compound & symmetry & functional & result \\
\hline
Cu$_2$Ga$_3$Hf$_2$ & #12 & DFT-r2SCAN & Hf 5d PDOS at E$_F$ (states/eV/Hf atom) 0.74; Cu 3d PDOS at E$_F$ (states/eV/Cu atom) 0.099; Ga 4s PDOS at E$_F$ (states/eV/Ga atom) 0.019; Ga 4p PDOS at E$_F$ (states/eV/Ga atom) 0.18 \\
Ba2Sr5 & C2/c & DFT-r2SCAN & Ba 5d PDOS at E$_F$ (states/eV/Ba atom) 0.44; Sr 4d PDOS at E$_F$ (states/eV/Sr atom) 0.33 \\
Al$_9$Ba$_2$Sr$_3$ & #166 & DFT-r2SCAN & Ba 5d PDOS at E$_F$ (states/eV/Ba atom) 0.62; Sr 4d PDOS at E$_F$ (states/eV/Sr atom) 0.46; Al 3p PDOS at E$_F$ (states/eV/Al atom) 0.40 \\
MnIn2SbO8 & Cmmm & r2SCAN+U & Mn 3d PDOS at E$_F$ (states/eV/Mn atom) 0.12; In 5s PDOS at E$_F$ (states/eV/In atom) 0.00; In 5p PDOS at E$_F$ (states/eV/In atom) 0.006; Sb 5s PDOS at E$_F$ (states/eV/Sb atom) 0.001; Sb 5p PDOS at E$_F$ (states/eV/Sb atom) 0.003; O 2p PDOS at E$_F$ (states/eV/O atom) 0.24 \\
Cu$_3$Ga$_7$Se$_{12}$ & #8 & DFT-r2SCAN & Cu 3d PDOS at E$_F$ (states/eV/Cu atom) 0.051; Ga 4s PDOS at E$_F$ (states/eV/Ga atom) 0.002; Ga 4p PDOS at E$_F$ (states/eV/Ga atom) 0.002; Se 4p PDOS at E$_F$ (states/eV/Se atom) 0.017 \\
MgPd$_8$V$_2$ & #12 & DFT-r2SCAN & V 3d PDOS at E$_F$ (states/eV/V atom) 1.89; Pd 4d PDOS at E$_F$ (states/eV/Pd atom) 0.41 \\
LaZn4Si3 & P4/mmm & DFT-r2SCAN & La 5d PDOS at E$_F$ (states/eV/La atom) 0.29; La 4f PDOS at E$_F$ (states/eV/La atom) 0.12; Zn 3d PDOS at E$_F$ (states/eV/Zn atom) 0.008; Si 3p PDOS at E$_F$ (states/eV/Si atom) 0.18 \\
Au$_2$Cu$_2$Ga & #15 & DFT-r2SCAN & Cu 3d PDOS at E$_F$ (states/eV/Cu atom) 0.093; Au 5d PDOS at E$_F$ (states/eV/Au atom) 0.081; Ga 4s PDOS at E$_F$ (states/eV/Ga atom) 0.11; Ga 4p PDOS at E$_F$ (states/eV/Ga atom) 0.39 \\